DFT results

formula  space group  case  method  remark  result
MgIr2Ga  P4/mmm  +1.5% biaxial strain in the (100) plane  AM05  -  theoretical E_gap 0.0 eV
GeSi6C  R3m  ε = +2.4% along [1-100], all other strain components zero  LDA  -  theoretical E_gap 0.0 eV
BiIn2LaTe4  P2/m  (001)-plane biaxial strain: +2.4%  LDA  -  strain energy Es 5.111 meV/atom; average in-plane stress (σxx + σyy)/2 (tensile > 0) 1.028 GPa
AlInSb2  R3m  ε = +1.6% along [11-20], all other strain components zero  r2SCAN  without LO-TO splitting  maximum zone-center phonon frequency (no LO-TO splitting) 315 cm-1